Calculated properties

rev-vdW-DF2 predicts that LaCaC12 (P4/mmm) has a density of states N(E) averaged over approximately E_F ± 0.4 eV of 0.648 states/eV per atom.

PBEsol gives IrRu2HfO8 (Pmmm) (ε_biax = +4.5% in the (100) plane, all other strains zero) a density of states N(E) averaged over approximately E_F ± 0.4 eV of 0.659 states/eV per atom.

GFN1-xTB (tight binding) predicts that SnTi2WS8 (C2/m) (uniaxial [001] strain of +2%) has a density of states N(E) averaged over approximately E_F ± 0.4 eV of 0.582 states/eV per atom, an elastic strain energy of 1.419 meV atom⁻¹ and an axial stress under uniaxial loading (tensile positive) of 1.445 GPa.

LDA predicts that TiNb2HfO8 (Cmm2) (+1.5% (010) biaxial strain) (remark: doubtful: the average over energy may be far from the value at the Fermi level itself, and can even change the other way) has a density of states N(E) averaged over approximately E_F ± 0.4 eV of 0.561 states/eV per atom.

In experiments on FePd3 (AuCu3 type, Pm-3m), the ordered moment is 2.73 μB (for Fe, literature value, atomic order possibly incomplete). PBE predicts that FePd3 (P4/mmm) (remark: not the ground state) has a density of states N(E) averaged over approximately E_F ± 0.4 eV of 1.042 states/eV per atom and a max. atomic spin moment m_s of 3.377 Bohr magnetons.

PBE predicts that Co2Ir (P3m1) (-2% (0001) biaxial strain) has a density of states N(E) averaged over approximately E_F ± 0.4 eV of 1.136 states/eV per atom, a max. atomic spin moment m_s of 1.690 Bohr magnetons, an elastic strain energy of 18.20 meV atom⁻¹ and an average in-plane stress (σ_xx + σ_yy)/2 (tensile > 0) of -12.25 GPa.

PBEsol gives Cu3Au-type Pt3Ni a density of states N(E) averaged over approximately E_F ± 0.4 eV of 1.460 states/eV per atom and a max. atomic spin moment m_s of 0.901 Bohr magnetons.

LDA predicts that AuVO2 (R-3m) (no spin) has a density of states N(E) averaged over approximately E_F ± 0.4 eV of 0.669 states/eV per atom.

PBE gives Al10NbW (P312) (remark: doubtful) a density of states N(E) averaged over approximately E_F ± 0.4 eV of 0.297 states/eV per atom.

LAK gives Mo2WN3 (P-3m1) (+0.8% (0001) biaxial strain) a density of states N(E) averaged over approximately E_F ± 0.4 eV of 0.446 states/eV per atom.

LDA (VWN) gives WPd (P4/mmm) a density of states N(E) averaged over approximately E_F ± 0.4 eV of 0.825 states/eV per atom.

r2SCAN predicts that Sn8CoLu4 (Pmm2) has a density of states N(E) averaged over approximately E_F ± 0.4 eV of 0.463 states/eV per atom.

LDA gives Ni3CoSi8 (P4/mmm) (+1% (001) biaxial strain) a density of states N(E) averaged over approximately E_F ± 0.4 eV of 0.224 states/eV per atom.

PBEsol predicts that CoPtFeMn (P4mm) (remark: doubtful) has a density of states N(E) averaged over approximately E_F ± 0.4 eV of 0.961 states/eV per atom and a max. atomic spin moment m_s of 3.162 Bohr magnetons.

r2SCAN predicts that MoZrSi4 (P2) (-0.8% (010) biaxial strain) has a density of states N(E) averaged over approximately E_F ± 0.4 eV of 0.268 states/eV per atom, an elastic strain energy of 2.290 meV atom⁻¹ and an average in-plane stress (σ_xx + σ_yy)/2 (tensile > 0) of -3.096 GPa.

PBEsol predicts that beta-Ag2Te (P21/c) (-0.75% biaxial strain in the (001) plane) has a density of states N(E) averaged over approximately E_F ± 0.4 eV of 0.140 states/eV per atom, an elastic strain energy of 0.652 meV atom⁻¹ and an average in-plane stress (σ_xx + σ_yy)/2 (tensile > 0) of -0.643 GPa.